DFT results

Mg4SSeTe2 (space group C2/m) | r²SCAN (remark: doubtful) | average electron effective mass 0.27 m_e
Fe2CrCSn (space group P4/mmm), -2% biaxial strain in the (001) plane | rVV10 | computed energy band gap 0.00 eV
CdHgZn2S4 (space group Ama2) | Stillinger-Weber (force field) | modulus of rigidity (Hill average) 30.50 GPa | VRH-averaged elastic modulus E 80.84 GPa | maximum zone-centre vibrational frequency of the computational cell 450.8 cm-1 | ΔE relative to the I-4 configuration 7.461 meV per atom | isotropic Poisson ratio (VRH) 0.325 | longitudinal sound speed in the polycrystalline material 4.702 km/s
Sr6TaO8 (space group Fm-3m), -3% (001) biaxial strain | HSE | computed energy band gap 0.00 eV
Rb3TeO3F3 (space group R3) | r²SCAN | formation energy per atom -2.17 eV/atom
herzenbergite (SnS), -0.8% (001) biaxial strain | HSE | computed energy band gap 1.40 eV; vs experiment: unstrained SnS (orthorhombic, Pnma): band gap = 1.08 eV (single crystal, 300 K, indirect, optical absorption)
NbCr8 (space group I4/mmm) | r²SCAN | density ρ 7.827 g/cm3 | nearest-neighbor distance averaged over all atoms 2.414 angstrom | unit cell dimension a 8.656 angstrom | unit cell dimension c 2.882 angstrom | ⟨d_NN⟩ (Nb site, 8-fold coordination) 2.576 angstrom
SiF4 (space group C2/c) | HSE06+BSE | binding energy E_b of the lowest-energy direct exciton 3.367 eV | optical gap (lowest bright exciton) 7.982 eV | refractive index at 589 nm including excitonic effects 1.343
Ag3TeO3F3 (space group R3) | r²SCAN | formation energy per atom -1.07 eV/atom
tetradymite-type Bi2Se2Te | HSE06+D3 | unit cell dimension a 4.222 angstrom | unit cell dimension c 30.06 angstrom | density ρ 7.555 g/cm3 | nearest-neighbor distance averaged over all atoms 2.928 angstrom | d_min(Bi–first shell) 2.854 angstrom | largest Bi–ligand distance in the first coordination shell 3.225 angstrom; vs experiment: a = 4.218, c = 29.24 Å (tetradymite type), density = 7.94 g/cm³ (tetradymite structure, from X-ray cell)
Zr3TiAs4 (space group P3m1) | PET-OMAD-S (machine-learned potential) | formation energy per atom -1.16 eV/atom
Mg6SnSiNF (space group F-43m), -2.4% uniaxial strain along [111] | optB88-vdW | volume 16.8 A^3/atom
Bi2CN2O2 (space group P-3m1), -1.2% biaxial strain in the (10-10) plane | HSE | volume 15.4 A^3/atom
Zr2NbSb (space group P4/mmm) | WC | electronic density of states near the Fermi level (within about 0.2 eV) 0.624 states/eV per atom | ⟨v_F⟩ 3.965 10⁵ m/s
Ca2CrN3 (space group P-1) | HSE | computed energy band gap 2.05 eV
NaMoF6 (space group Fm-3m) | r²SCAN | magnetic moment per atom 0.12 μB per atom